Calculated properties

aqueous [Ni(NH3)5(H2O)]²⁺ (octahedral, triplet) was studied in B3LYP-D4/C-PCM with 12 explicit outer waters, where its ⟨r(Ni–NH₃)⟩ equals 2.142 Å, its mean bond length ⟨Ni–Ow⟩ equals 2.150 Å, its number of solute–H···OH₂ hydrogen bonds to the outer waters equals 3 and its number of H-bonds accepted by the solute from the outer waters equals 1.
Within B3LYP-D4/C-PCM with 12 explicit outer waters, [Ni(NH3)2(H2O)4]²⁺ dissolved in water (spin-1 octahedral complex) is found to have a ⟨r(Ni–NH₃)⟩ of 2.086 Å, a mean bond length ⟨Ni–Ow⟩ of 2.143 Å, a number of solute–H···OH₂ hydrogen bonds to the outer waters of 10 and a number of H-bonds accepted by the solute from the outer waters of 3.